First-principles data

pristine W-terminated WC(0001) surface, reaction MoO2Cl2 → MoO2Cl* + Cl* at a full inhibitor layer of aniline (bound by aniline → C6H6N* + ½ H2; 3.4 per nm²), less one molecule per cell,, 0.88 nm² cell, gas at 10 Pa by transition-state theory on rev-vdW-DF2//r²SCAN+rVV10 (remark: not checked against measurements; an upper limit; the layer has a lower form; with estimated vibrations) -> log10 of the reaction probability per collision (400 °C) 0.0